Simulation summary

Calculations on monoclinic La₃AuO₆ (space group P2/m) with PBEsol yield a threshold energy for strong absorption (10 per micrometer) of 3.454 eV, a R at 589 nm of 19.50 %, a refractive index at 589 nm of 2.582, an optical constant k at λ = 589 nm of 0.021, a refractive index at 193 nm of 2.229 and an optical constant k at λ = 193 nm of 1.287.
Calculations on orthorhombic CsKS (space group Pnma) with MN12-SX yield a threshold energy for strong absorption (10 per micrometer) of 3.741 eV, a R at 589 nm of 11.98 %, a refractive index at 589 nm of 2.059, an optical constant k at λ = 589 nm of 0.000, a refractive index at 193 nm of 1.447 and an optical constant k at λ = 193 nm of 1.062.
Calculations on rhombohedral tin sesquioxide (Sn₂O₃) (space group R3̄) with MVS yield a threshold energy for strong absorption (10 per micrometer) of 3.200 eV, a R at 589 nm of 14.70 %, a refractive index at 589 nm of 2.244, an optical constant k at λ = 589 nm of 0.000, a refractive index at 193 nm of 1.680 and an optical constant k at λ = 193 nm of 0.700.
With HSE06, we obtain for monoclinic Se₂O (space group C2) a threshold energy for strong absorption (10 per micrometer) of 2.600 eV, a R at 589 nm of 32.97 %, an optical constant k at λ = 589 nm of 0.000, a refractive index at 193 nm of 1.526 and an optical constant k at λ = 193 nm of 2.286.